Computed values

BaTi3O6 (P4/mmm)
functional: SevenNet-0 (machine-learned potential)
volume: 12 Å3/atom

ZrSn3Se8 (P-3m1), +1.5% uniaxial strain along [1-100]
functional: SevenNet-l3i5+D3(BJ) (machine-learned potential)
volume: 26 Å3/atom

Hf1 O6 Pb2 Ti1 (Amm2, No. 38)
functional: GGA-PBEsol
remark: without LO-TO splitting
maximum zone-center phonon frequency (no LO-TO splitting): 792 cm^-1

Ga4 S1 Se3 (P3m1, No. 156)
functional: GW (G0W0 from PBE)
calculated band gap Eg: 1.8 eV